Computed values

| crystal | space group | system | experimental value | method | remark | result |
|---|---|---|---|---|---|---|
| NbMn$_2$CoO$_6$ | P1 | - | - | r²SCAN | - | directionally averaged hole effective mass (harmonic mean) 2.910 mₑ; G$_H$ 54.08 GPa; Young's modulus E in the Hill approximation 145.7 GPa; max. atomic spin moment m$_s$ 4.201 Bohr magnetons; Poisson's ratio (Hill) 0.347; speed of sound (longitudinal, polycrystalline) 6.514 km s⁻¹ |
| GeGaSbSe | P3m1 | - | - | BEEF-vdW | - | directionally averaged hole effective mass (harmonic mean) 0.316 mₑ; C$_{11}$ 71.42 GPa; C$_{12}$ 15.02 GPa; C$_{13}$ 6.86 GPa; C$_{33}$ 0.97 GPa |
| wurtzite BP | P6$_3$mc | +4.5% [1-100]/[11-20] shear strain | - | GFN1-xTB (tight binding) | - | directionally averaged hole effective mass (harmonic mean) 0.303 mₑ; ΔE vs. the undeformed cell 10.75 meV/atom; stress in shear 6.384 GPa |
| InAt | Fm-3m | - | - | LDA | - | directionally averaged hole effective mass (harmonic mean) 0.199 mₑ; G$_H$ 9.09 GPa; Young's modulus E in the Hill approximation 23.83 GPa; C$_{11}$ 56.86 GPa; C$_{12}$ 3.13 GPa |
| Zn$_2$Hg$_2$S$_3$Te | Cm | - | - | TM | doubtful: the gap is so narrow that the bands may be inverted | directionally averaged hole effective mass (harmonic mean) 0.114 mₑ |
| As$_2$S$_3$ | P-1 | ε_[010] = +1.5%, uniaxial | - | rev-vdW-DF2 | - | directionally averaged hole effective mass (harmonic mean) 1.342 mₑ; ΔE vs. the undeformed cell 0.241 meV/atom; uniaxial stress (tension positive) 0.154 GPa |
| Ti$_3$Si$_2$GeN$_8$ | Cm | pressure: 10 GPa | - | LAK | doubtful | directionally averaged hole effective mass (harmonic mean) 0.831 mₑ |
| Ag3AsSe3 | R3c | +1.5% biaxial strain in the (0001) plane, other dimensions held | - | mBJ | - | directionally averaged hole effective mass (harmonic mean) 0.492 mₑ |
| Sc$_5$BiSe$_6$Te$_3$ | P3m1 | - | - | optB88-vdW | - | directionally averaged hole effective mass (harmonic mean) 0.343 mₑ |
| Ti$_2$SrPbO$_6$ | P4/mmm | pressure: 4 GPa | - | GGA-PBEsol | doubtful | directionally averaged hole effective mass (harmonic mean) 1.362 mₑ |
| Lu2ScAlO6 | C2/m | - | - | rev-vdW-DF2 | - | directionally averaged hole effective mass (harmonic mean) 1.235 mₑ |
| Ge-III | - | ε$_{biax}$ = +1% in the (001) plane | unstrained Ge (Fd-3m): hole mass 0.3 m_e (density-of-states) | r²SCAN | - | directionally averaged hole effective mass (harmonic mean) 0.286 mₑ |